First-principles data

The reaction SiH2Cl2(g) + NH2* → NH(SiH2Cl)* + HCl(g) (exchange with a surface group; the two bonds swap partners) at a surface In atom on H/InN(0001), with the reaction site excluded from the H coverage (H on three top atoms in four, a neighbouring In bears H, 1.30 nm² cell) was studied in r2SCAN+rVV10 (remark: not checked against measurements; the surface rearranged as it relaxed), where its adsorption energy before reaction (negative if bound) equals -0.68 eV, its reaction energy with both reactants and products at infinite separation equals 0.03 eV, its energy of reaction from isolated reactants to adsorbed products, before any product desorbs equals -0.15 eV and its energy of desorption of the gaseous product equals 0.17 eV.